First-principles data

NiCuSn2 (space group P-3m1) / DFT (r2SCAN) / net spin moment: 0.00 μ_B/atom
tetragonal BaSc₄RuIr₃ (space group P4/nmm) / a learned potential, on a structure that the potential relaxed and DFT didn't / volume after relaxation with a machine-learning interatomic potential instead of DFT: 20.05 Å³ per atom / energy of formation ΔEf from a machine-learned interatomic potential at the geometry optimized with that potential rather than DFT: -0.781 eV per atom / machine-learned force field energy above the hull of competing phases (MLFF-optimised geometry, not optimised by DFT): 100 meV per atom
rhombohedral Zr₄W₃Re₅ (space group R3̄m) / DFT-PBEsol / ΔHf: -0.26 eV per atom
trigonal SbTe₂ (space group P3̄m1) / r2SCAN+rVV10 / ΔHf: -0.04 eV per atom
monoclinic BaSr₄O₅ (space group C2/m) / r2SCAN+rVV10 / shear modulus G: 54 GPa / elastic modulus: 136 GPa
tau-MnAl (space group P4/mmm), (201) surface / DFT (r2SCAN) / surface formation energy: 1.79 J/m^2
(0 0 1)-oriented orthorhombic Nd₂Ni₂Sn surface (space group Immm), treated as non-magnetic / DFT (r2SCAN) / work function: 2.10 eV
La4YAu2Bi (space group C2/m) / r2SCAN+rVV10 / B0: 54 GPa
(2 1 1)-oriented orthorhombic BaCdH₄ surface (space group Pnma) / DFT (r2SCAN) (remark: perhaps lowered by a distortion) / surface formation energy: 0.35 J/m^2
tetragonal Cs₄Li₃TaAs₄ (space group I4̄2m) / G₀W₀@r2SCAN / bandgap calculated with G0W0: 2.19 eV
(1 0 1)-oriented orthorhombic Ir₃In₆Te surface (space group Fmm2) / DFT (r2SCAN) / surface formation energy: 1.00 J/m^2
(0 0 1)-oriented monoclinic K₂Sc₁₂Ge₃P₂S₁₀ surface (space group C2/m) / DFT (r2SCAN) / surface formation energy: 0.35 J/m^2
cubic Cu₃AuAl (space group P2₁3) / DFT (r2SCAN) / net spin moment: 0.00 μ_B/atom
Ni7Si (space group P4332), (100) surface / DFT (r2SCAN) / surface formation energy: 2.42 J/m^2
Ba3Sr2Sc4NbO13 (space group P4/mmm) / DFT (r2SCAN) / ρ: 5.29 g/cc / energy relative to competing phases: 52 meV per atom / cohesion energy: 6.37 eV per atom / DOS at EF: 0.06 per eV per atom
CaSi2O5 (space group P21/c), (100) surface / band alignment in G0W0 (on r2SCAN's bands) (remark: about 3.3 eV more on a face of like energy) / ionisation energy of the most stable surface (G₀W₀): 6.57 eV / G0W0 electron affinity of the most stable surface: -1.77 eV